Computed values

According to CCSD(T) embedded in MP2, AsH3 on a Ge–Ge dimer of Ge(100) has a binding energy for molecular adsorption of 0.591 eV, an activation barrier for H transfer of 0.535 eV, an E$_{b}$ (dissociated molecule) of 2.25 eV and an energy of the intact adsorbate relative to the dissociated state of 1.66 eV.